First-principles data

| Crystal | System | Theory | Remark | Binding energy (positive if bound) relative to 2 separate atoms of interstitial H 1.4 Å into the amorphous HfO2 (Fermi level at the CBM of Ge) [eV] |
|---|---|---|---|---|
| V_O + 2H defect close to the HfO2/Ge(001) interface | 0.4 Å into the amorphous HfO2 from interface 1, the upper (001) face of Ge against HfO2 | HSE06 | one site in one model; includes a wider rearrangement of the stack; not checked against measurements | -0.20 |